{"compound": "SrPt4B", "space_group": "P6/mmm", "system": "Pd dopant on a Pt site (6-fold site), 1 out of 24", "method": "r2SCAN", "unit cell dimension a [Å]": 5.545, "unit-cell edge length c [Å]": 7.538, "⟨d⟩ from the doped site to its 6 NNs [Å]": 2.807, "relative change in volume per atom [%]": 0.044}
{"compound": "LiZnCl3", "space_group": "Cmc21", "system": "2D slab, 3 ML", "method": "vdW-DF3-opt2", "CBM depth below vacuum [eV]": 3.60}
{"compound": "Rb2PdBr3I", "space_group": "Amm2", "method": "PET-MAD-S 1.6+D3(BJ) (machine-learned potential)", "cell volume per atom [Å3/atom]": 37.5}
{"compound": "VIrGa(10-10) slab", "space_group": "P-62m", "system": "6.2 Å thick film", "method": "PBEsol", "D(E) averaged from about 0.2 eV below to about 0.2 eV above EF [states/eV per atom]": 1.064, "spin polarization P close to the Fermi level [%]": 17.16, "largest on-site spin moment [μ_B]": 1.326}
{"compound": "Ta3Mo2Fe", "space_group": "P4/mmm", "method": "PET-OMat-S (machine-learned potential)", "cell volume per atom [Å3/atom]": 16.1}
{"compound": "Ti2TaMoCo8", "space_group": "Pmm2", "system": "Hf dopant on a Ti site (next to 12 Co, 2 Ta and 2 Ti), 1 out of 4", "method": "vdW-DF2", "D(E) averaged from about 0.4 eV below to about 0.4 eV above EF [states/eV per atom]": 1.603, "spin polarization P close to the Fermi level [%]": -7.50, "total spin moment per cell [μ_B]": 4.093, "largest on-site spin moment [μ_B]": 0.312}
{"compound": "TaW2Mo", "space_group": "Fm-3m", "system": "(110) surface, 9.0 Å film", "method": "HSE06", "calculated energy band gap [eV]": 0.00}
{"compound": "CaAl2O4", "space_group": "P21/m", "system": "C dopant on an O site (site 3 of 4), 12.5% C-doped", "method": "HSE06", "remark": "doubtful", "largest on-site spin moment [μ_B]": 1.080}
{"compound": "Ti5Zn4Al", "space_group": "P4/mmm", "system": "(110) surface, 7.9 Å film", "method": "r2SCAN", "magnetic moment per atom [Bohr magnetons per atom]": 0.55}
{"compound": "KTlSe2", "space_group": "I4/mcm", "system": "(100) surface, 12.0 Å film", "method": "r2SCAN+D3(BJ)-ATM", "calculated energy band gap [eV]": 1.60}
{"compound": "La2Sn2O7 pyrochlore", "system": "Cd dopant on a Sn site, 1 out of 8", "method": "r2SCAN", "total spin moment per cell [μ_B]": 2, "largest on-site spin moment [μ_B]": 0.251}
{"compound": "Ba2MgAu4Si3", "space_group": "P-4m2", "method": "r2SCAN+D3(BJ)", "D(E) averaged from about 0.4 eV below to about 0.4 eV above EF [states/eV per atom]": 0.390}